DFT results

Q: What does r²SCAN+rVV10 with HSE06 band edges give for Al on Ge's site in SnGeS3 (P21/c) (in the growth that favours it most) (remark: further charges may be stable)?
A: The formation energy (charge 0, Fermi level at VBM) is 0.66 eV and the formation energy (charge -1, Fermi level at VBM) is 0.86 eV.

Task: estimate the DFT-HSE06 result for a vacancy of O next to a vacancy of Si in α-quartz SiO2 (P3221).
Answer: pair binding energy for V_{O}^0 + V_{Si}^0 -> (V_{O}–V_{Si})^0 (energy released on pairing) 4.97 eV and pair binding energy for V_{O}^0 + V_{Si}^1- -> (V_{O}–V_{Si})^1- (energy released on pairing) 5.50 eV